Simulation summary

[PBEsol ΔSCF on r2SCAN+rVV10 geometries] bare NiSi(010), in the setting Pnma, whose b is the shortest axis, As atom (in AsH; bonded to H, and to Si and 2 Ni of the surface) of reacted AsH3 (split into AsH (on Ni and Si) and 2 × H (on Si)), coverage 0.89 per nm² (remark: its lab check passed, but had no case like this; the thin slab distorts; the surface is metastable, as it has a lower form; its calibration, in a metal, may not carry over; other products may be lower): E_B(As 3d5/2) (E_F = 0, calibrated to one experimental line) = 41.02 eV
[PBEsol ΔSCF on r2SCAN+rVV10 geometries] bare RuAl(110), As atom (bonded to 3 H, and to Ru of the surface) of intact adsorbed AsH3, coverage 1.00 per nm² (remark: its lab check passed, but had no case like this; its calibration, in a metal, may not carry over; at best metastable, as a reacted form is lower): E_B(As 3d5/2) (E_F = 0, calibrated to one experimental line) = 42.35 eV
[PBEsol ΔSCF on r2SCAN+rVV10 geometries] GaAs(100)-(2×2), ending in As dimers with one H each, surface As atom (bonded to H, As and 2 Ga; 0.4 Å below the surface's top heavy atom; one of 4 alike) (remark: its lab check passed, but had no case like this; its calibration, in a metal, may not carry over): As 3d5/2 binding energy (referenced to the vacuum level, calibrated to one measured line) = 46.25 eV
[RPBE ΔSCF on r2SCAN+rVV10 geometries] adsorbate-free Ir (111) facet, As atom (bonded to 3 H, and to Ir of the surface) of intact adsorbed AsH3, θ = 0.98 nm⁻² (remark: its lab check passed, but had no case like this; its calibration, in a metal, may not carry over; at best metastable, as a reacted form is lower): E_B(As 3d5/2) (E_F = 0, calibrated to one experimental line) = 42.60 eV
[HSE06 ΔSCF on r2SCAN+rVV10 geometries] gaseous arsenic trichloride (AsCl3), As atom (bonded to 3 Cl), single molecule in vacuum (remark: its lab check passed, but lacked some of these elements; its calibration, in a metal, may not carry over): As 3d5/2 binding energy (referenced to the vacuum level, calibrated to one measured line) = 51.60 eV
[PBEsol ΔSCF on r2SCAN+rVV10 geometries] bare In0.5Ga0.5As(110), surface As atom (bonded to Ga and 2 In; level with the surface's top heavy atom; one of 3 alike) (remark: its lab check passed, but had no case like this; the alloy is an ordered stand-in; its calibration, in a metal, may not carry over): As 3d5/2 binding energy (referenced to the vacuum level, calibrated to one measured line) = 45.40 eV
[HSE06 ΔSCF on r2SCAN+rVV10 geometries] clean Si(100)-p(2×2) with buckled dimers, As atom (bonded to 3 H, and to Si of the surface) of intact adsorbed AsH3, θ = 0.85 nm⁻² (remark: its lab check passed, but had no case like this; its calibration, in a metal, may not carry over; at best metastable, as a reacted form is lower): As 3d5/2 binding energy (referenced to the vacuum level of the adsorbate-free surface, calibrated to one measured line) = 48.71 eV
[PBEsol ΔSCF on r2SCAN+rVV10 geometries] bare (001) surface of C54-TiSi₂, As atom (bonded to 3 H, and to Ti of the surface) of intact adsorbed AsH3, θ = 0.64 nm⁻² (remark: its lab check passed, but had no case like this; the thin slab distorts; the surface is metastable, as it has a lower form; its calibration, in a metal, may not carry over; at best metastable, as a reacted form is lower): E_B(As 3d5/2) (E_F = 0, calibrated to one experimental line) = 42.88 eV